Simulation summary

| Formula | Symmetry | Functional | Mean net atomic charge of C from Bader analysis [e] | Mean net atomic charge of H from Bader analysis [e] | Mean net atomic charge of N from Bader analysis [e] | Mean net atomic charge of I from Bader analysis [e] |
|---|---|---|---|---|---|---|
| C₂₄H₁₂I₄N₂ | P1̄ | r²SCAN+rVV10 | 0.04 | 0.07 | -1.30 | 0.20 |